monoclinic Pb2Zn2S3Te (space group Pm, #6) by r2SCAN+rVV10 -> harmonic mean of the directional hole effective masses 0.793 m_e
triclinic BaCa8As5P (space group P1, #1) by r²SCAN -> harmonic mean of the directional hole effective masses 0.627 m_e, G_VRH 21.23 GPa, VRH Young's modulus 54.11 GPa, maximum zone-centre phonon frequency ω_max of the modelled cell 274.2 1/cm, energy of mixing ΔE_mix (reference states: BaCa8As6 and BaCa8P6, both in space group R-3) 0.950 meV/atom, Hill-averaged Poisson ratio 0.275
monoclinic Sr5CaO6 (space group C2/m, #12) by r²SCAN -> harmonic mean of the directional hole effective masses 0.900 m_e
rhombohedral Mg4SnS4Te (space group R3m, #160) by GGA-PBEsol -> harmonic mean of the directional hole effective masses 0.387 m_e, G_VRH 39.04 GPa, VRH Young's modulus 98.06 GPa, C11 112.5 GPa, C12 40.87 GPa
RbLuRuH6 (space group F-43m) by LDA (remark: doubtful) -> harmonic mean of the directional hole effective masses 3.783 m_e
orthorhombic In3Ga2P4As (space group Imm2, #44) by LDA (remark: doubtful: the gap is so narrow that the bands may be inverted) -> harmonic mean of the directional hole effective masses 0.071 m_e
ZnSiS3 (space group R-3) by LDA (remark: doubtful: it relaxed to a cell whose proportions differ from the given one's by over 8%) -> harmonic mean of the directional hole effective masses 0.606 m_e, G_VRH 27.13 GPa, VRH Young's modulus 74.52 GPa, C11 193.9 GPa, C12 88.69 GPa
triclinic Al2IClBr4 (space group P1, #1) by optB88-vdW -> harmonic mean of the directional hole effective masses 1.231 m_e
cubic RbPbIrH6 (space group F-43m, #216) by GGA-PBEsol (remark: doubtful) -> harmonic mean of the directional hole effective masses 1.149 m_e
tetragonal CsRbCdZrO4 (space group I-4, #82) by r²SCAN (remark: doubtful) -> harmonic mean of the directional hole effective masses 2.885 m_e
tetragonal Sr2F2ClBr (space group P4mm, #99) by r²SCAN (remark: doubtful) -> harmonic mean of the directional hole effective masses 1.675 m_e
trigonal Al4PAsSb2 (space group P3m1, #156) by rev-vdW-DF2 -> harmonic mean of the directional hole effective masses 0.249 m_e
orthorhombic Li2MgBrCl3 (space group Amm2, #38) by GGA-PBEsol (remark: doubtful) -> harmonic mean of the directional hole effective masses 0.876 m_e
monoclinic Cd2Zn2SeS3 (space group C2, #5) by r²SCAN -> harmonic mean of the directional hole effective masses 0.346 m_e
tetragonal Li2GaBSe4 (space group I-4, #82) by r²SCAN -> harmonic mean of the directional hole effective masses 0.454 m_e
Rb2CdZnF6 (space group Fm-3m) by r²SCAN (remark: doubtful) -> harmonic mean of the directional hole effective masses 1.083 m_e